Calculated properties

## cubic ScB12 in Fm-3m
optB88-vdW//rev-vdW-DF2 results
remark: not checked against measurements
harmonic free energy of formation at 200 °C: -0.248 eV/atom
harmonic free energy of formation at 300 °C: -0.250 eV/atom
harmonic free energy of formation at 400 °C: -0.252 eV/atom

## Hf3P2 in Pnma
optB88-vdW//rev-vdW-DF2 results
remark: not checked against measurements
harmonic free energy of formation at 200 °C (from solid Hf and black phosphorus): -1.125 eV/atom
harmonic free energy of formation at 300 °C (from solid Hf and black phosphorus): -1.120 eV/atom
harmonic free energy of formation at 400 °C (from solid Hf and black phosphorus): -1.115 eV/atom

## hexagonal Ni5P2 in P6_3cm
rev-vdW-DF2 results
remark: not checked against measurements; has imaginary modes
harmonic free energy of formation at 200 °C (from solid Ni and black phosphorus): -0.467 eV/atom
harmonic free energy of formation at 300 °C (from solid Ni and black phosphorus): -0.470 eV/atom
harmonic free energy of formation at 400 °C (from solid Ni and black phosphorus): -0.472 eV/atom

## monoclinic V6O13 in C2/m
RPBE//rev-vdW-DF2 results
remark: not checked against measurements; its phonons are doubtful; open d shells are described poorly without a U
harmonic free energy of formation at 200 °C (from solid V and O2 gas at 1 bar): -1.876 eV/atom
harmonic free energy of formation at 300 °C (from solid V and O2 gas at 1 bar): -1.814 eV/atom
harmonic free energy of formation at 400 °C (from solid V and O2 gas at 1 bar): -1.751 eV/atom

## monoclinic VO3 in C2/m
rev-vdW-DF2 results
remark: not checked against measurements; has imaginary modes; open d shells are described poorly without a U
harmonic free energy of formation at 200 °C (from solid V and O2 gas at 1 bar): -1.747 eV/atom
harmonic free energy of formation at 300 °C (from solid V and O2 gas at 1 bar): -1.685 eV/atom
harmonic free energy of formation at 400 °C (from solid V and O2 gas at 1 bar): -1.623 eV/atom

## CrB-type ScSi in Cmcm
RPBE//rev-vdW-DF2 results
remark: not checked against measurements
harmonic free energy of formation at 200 °C: -0.791 eV/atom
harmonic free energy of formation at 300 °C: -0.788 eV/atom
harmonic free energy of formation at 400 °C: -0.784 eV/atom

## hexagonal RhB in P6_3/mmc
RPBE//rev-vdW-DF2 results
remark: not checked against measurements
harmonic free energy of formation at 200 °C: -0.423 eV/atom
harmonic free energy of formation at 300 °C: -0.427 eV/atom
harmonic free energy of formation at 400 °C: -0.430 eV/atom

## CoF3 in R-3c
rev-vdW-DF2 results
remark: not checked against measurements; open d shells are described poorly without a U
harmonic free energy of formation at 200 °C (from solid Co and F2 gas at 1 bar): -1.505 eV/atom
harmonic free energy of formation at 300 °C (from solid Co and F2 gas at 1 bar): -1.439 eV/atom
harmonic free energy of formation at 400 °C (from solid Co and F2 gas at 1 bar): -1.374 eV/atom

## alpha-Ta2C
r²SCAN+rVV10//rev-vdW-DF2 results
remark: not checked against measurements
harmonic free energy of formation at 200 °C: -0.699 eV/atom
harmonic free energy of formation at 300 °C: -0.694 eV/atom
harmonic free energy of formation at 400 °C: -0.689 eV/atom

## δ-Ni2Al3
optB88-vdW//rev-vdW-DF2 results
remark: not checked against measurements
harmonic free energy of formation at 200 °C: -0.625 eV/atom
harmonic free energy of formation at 300 °C: -0.621 eV/atom
harmonic free energy of formation at 400 °C: -0.617 eV/atom

## cubic Co3O4 in Fd-3m
r²SCAN+rVV10//rev-vdW-DF2 results
remark: not checked against measurements; open d shells are described poorly without a U
harmonic free energy of formation at 200 °C (from solid Co and O2 gas at 1 bar): -1.149 eV/atom
harmonic free energy of formation at 300 °C (from solid Co and O2 gas at 1 bar): -1.092 eV/atom
harmonic free energy of formation at 400 °C (from solid Co and O2 gas at 1 bar): -1.036 eV/atom

## cementite-type Pd3Si
RPBE//rev-vdW-DF2 results
remark: not checked against measurements; counts from a falsely ferromagnetic state of an element
harmonic free energy of formation at 200 °C: -0.601 eV/atom
harmonic free energy of formation at 300 °C: -0.603 eV/atom
harmonic free energy of formation at 400 °C: -0.604 eV/atom

## hexagonal IrAl3 in P6_3/mmc
RPBE//rev-vdW-DF2 results
remark: not checked against measurements
harmonic free energy of formation at 200 °C: -0.634 eV/atom
harmonic free energy of formation at 300 °C: -0.632 eV/atom
harmonic free energy of formation at 400 °C: -0.629 eV/atom

## Ta6Zn7 in R-3m
rev-vdW-DF2 results
remark: not checked against measurements
harmonic free energy of formation at 200 °C: -0.051 eV/atom
harmonic free energy of formation at 300 °C: -0.043 eV/atom
harmonic free energy of formation at 400 °C: -0.035 eV/atom

## V8N in P42/mnm
optB88-vdW//rev-vdW-DF2 results
remark: not checked against measurements
harmonic free energy of formation at 200 °C (from solid V and N2 gas at 1 bar): -0.286 eV/atom
harmonic free energy of formation at 300 °C (from solid V and N2 gas at 1 bar): -0.270 eV/atom
harmonic free energy of formation at 400 °C (from solid V and N2 gas at 1 bar): -0.254 eV/atom

## CrB-type ZrAl in Cmcm
optB88-vdW//rev-vdW-DF2 results
remark: not checked against measurements
harmonic free energy of formation at 200 °C: -0.449 eV/atom
harmonic free energy of formation at 300 °C: -0.444 eV/atom
harmonic free energy of formation at 400 °C: -0.439 eV/atom